Computed values

Within HSE06 hybrid DFT, the (110) surface of elpasolite K2NaCrF6 (8.8 Å film) is found to have a surface energy σ of 0.48 J/m2. Within HSE06 hybrid DFT, the (100) surface of Zn5S4Te in #82 (8.7 Å film) is found to have a surface energy σ of 0.86 J/m2. The (101) surface of CaFe2Si2 in I4/mmm (3.6 Å film) was studied in MACE-MPA-0 (machine-learned potential), where its surface energy σ equals 1.68 J/m2. Within PET-OMat-S (machine-learned potential), the (100) surface of CoGe2 in C2/m (14.4 Å film) is found to have a surface energy σ of 1.00 J/m2.